First-principles data

The boron-boron pair (B_{Ga}–B_{Ga}) in ZB gallium monoarsenide was studied in HSE06 (remark: shallow levels aren't counted), where its energetically favoured charge state throughout the gap equals 0 e.

The phosphorus-lithium pair (P_{N}–Li_{i}) in wurtzite gallium mononitride was studied in HSE06 (remark: shallow levels aren't counted), where its energetically favoured charge state throughout the gap equals 1 e.

Within HSE06, Na on Zn's site next to Si on Zn's site in wurtzite ZnO (P63mc) (remark: shallow levels aren't counted) is found to have an energetically favoured charge state throughout the gap of 1 e.

The boron-carbon pair (B_{Si}–C_{Si}) in zinc blende GeSi (atomically ordered alloy) was studied in HSE06 (remark: B_Si–C_Si(-1) can rearrange into a lower defect; shallow levels aren't counted), where its energetically favoured charge state throughout the gap equals -1 e.

The arsenic-silicon pair (As_{Ge}–Si_{Ge}) in diamond-cubic germanium (Fd-3m) was studied in HSE06 (remark: shallow levels aren't counted), where its energetically favoured charge state throughout the gap equals 1 e.

Within HSE06, the nitrogen-nitrogen pair (N_{Si}–N_{Si}) in diamond cubic elemental silicon (Fd-3m) (remark: shallow levels aren't counted) is found to have an energetically favoured charge state throughout the gap of 0 e.

A substitutional beryllium impurity at the indium site (Be_{In}) in zinc blende indium monophosphide was studied in HSE06 (remark: shallow levels aren't counted), where its energetically favoured charge state throughout the gap equals -1 e.

Within HSE06, Be on Ga's site next to Sn on In's site in CuAu-I ordered InGaAs2 (P-4m2) (an ordered alloy) (remark: Be_Ga–Sn_In(0) can rearrange into a lower defect; shallow levels aren't counted) is found to have an energetically favoured charge state throughout the gap of 0 e.

Within HSE06, the hydrogen-hydrogen pair (H_{i}–H_{i}) in 2H-molybdenum(IV) sulfide (remark: shallow levels aren't counted) is found to have an energetically favoured charge state throughout the gap of 0 e.